| Crystal | Symmetry | Case | Method | Remark | Result |
|---|---|---|---|---|---|
| Hf2N2S | P-3m1 | at 2 GPa | MS2 | - | computed minimum direct band gap 2.150 eV |
| Mn4AlIn3 | I4/mmm | - | PBEsol | - | average DOS within approximately ±0.4 eV of the Fermi level 0.628 states/eV per atom; spin polarisation of the electronic states near the Fermi level -33.92 %; Voigt–Reuss–Hill shear modulus 63.77 GPa; Young's modulus (Voigt–Reuss–Hill average) 161.0 GPa; highest zone-center phonon frequency of the computed cell 283.5 cm⁻¹; largest single-site spin moment (m_max) 2.745 Bohr magnetons |
| Ta2Ru3Al | P4/mmm | - | rev-vdW-DF2 | - | computed band gap 0.0 eV |
| TaRe3 | P2/m | - | PET-MAD-S 1.6 (machine-learned potential) | - | mean atomic volume 15 Å^3/atom |
| Zr2PdAg3In2 | P-4m2 | - | PBEsol | - | bulk elastic modulus 129 GPa |
| BeAg2SnTe4 | I-42m | - | PBEsol | - | minimum optical phonon frequency ω_min at the Γ point (imaginary modes negative) 37.54 cm⁻¹; mean phonon thermal conductivity κph at a temperature of 300 K 2.726 W m-1 K-1; in-plane (⊥ c) lattice thermal conductivity at room temperature 2.915 W m-1 K-1; isotopically pure lattice thermal conductivity κ_pure at room temperature, averaged over x, y and z 2.754 W m-1 K-1 |
| Ga3P2As | P3m1 | (0001) biaxial strain, ε = -0.75% | WC | - | energy relative to the unstrained structure 1.398 meV per atom; average in-plane stress (σxx + σyy)/2 (tensile > 0) -1.400 GPa |
| Fe3SnAl2 | P4/mmm | constrained to the Fe3GaAl2 lattice | HSE03 | doubtful: the cell isn't fully relaxed | computed band gap 0.0 eV |